According to r2SCAN meta-GGA, K diffusion by exchange with a vacancy in hexagonal HfB2 (space group P6/mmm) (substitutional on the Hf site, paired with V_Hf) has a Bader charge on K in the most stable configuration of 0.50 e, a magnetic moment of K in the lowest-energy state of 0 μB, a ΔV_rel (ground state) of 5.1 Å³, a d_min(K-B) in the lowest-energy configuration of 2.56 Å and a d_min(K-Hf) in the lowest-energy configuration of 3.13 Å.
At the r2SCAN meta-GGA level, K_Al in cubic Mo3Al (space group Pm-3n) shows a Bader charge on K of 0.37 e, a magnetic moment on the K atom of 0 μB, a relaxation volume of 9.2 Å³ and a minimum K-Mo distance of 2.85 Å.
According to r2SCAN meta-GGA, K substituting for Ta in amorphous Ta50Si20N30 (site average) (remark: a learned potential made the glass) has a Bader charge on the K atom of 0.58 e, a Bader region volume of the K atom of 13.6 Å³, a magnetic moment on K of 0 μB and a nearest-neighbour distance from K of 2.43 Å.
According to r2SCAN meta-GGA, K interstitial in a-Ta3N5 (for q = +1, averaged over cells with only the lowest-energy site of each counted) (remark: a learned potential made the glass) has a Bader charge on the K atom of 0.80 e and a total spin moment of the cell of 0.0 μB.